First-principles data

When LiInSeTe (I212121) is calculated with PBE, the m$_{h}$* (harmonic average over directions) is 0.390 m_0.